DFT results

Formula	Symmetry	Method	Result
SrLiN	I4mm	HSE06 hybrid DFT	density 3.776 g/cm3; average distance from each atom to its closest neighbor 2.054 angstrom; lattice parameter a 3.744 angstrom; cell parameter along the c axis 6.810 angstrom; mean first-shell distance at the Li site 1.874 angstrom
TiNb₅C₃	P31m	r²SCAN+SOC	formation energy -0.65 eV per atom